Simulation summary

DFT-PBEsol run on Si2CGe (1 0 0) surface (Pmn2_1), 8.5 Å thick layer finished: electron affinity χ = 4.51 eV
DFT-PBE run on SrTiNi2Sb2 (R3m), (11-20) surface, 6.5 Å film finished: electron affinity χ = 3.71 eV
DFT-r2SCAN run on Mg2Pb (1 1 0) surface (Fm-3m), 4.9 Å thick layer finished: electron affinity χ = 3.28 eV
DFT-PBE run on rhombohedral LaGaO3 (11-20) surface, 5.6 Å thick layer finished: electron affinity χ = 2.94 eV